| Formula | Symmetry | Functional | Result |
|---|---|---|---|
| (118) W<sub>2</sub>Mo<sub>3</sub> surface | I4/mmm, tetragonal | r2SCAN | E<sub>vac</sub> − E<sub>F</sub> 4.03 eV |
| (20-21) ScTi surface | P-6m2, hexagonal | r2SCAN+rVV10 | surface energy per unit area 1.60 J/m² |